Simulation summary

Calculations on In2AgSb (space group Amm2) with WC (remark: doubtful: it includes the strain energy of another functional's geometry) yield an E_f of 0.1 eV/atom.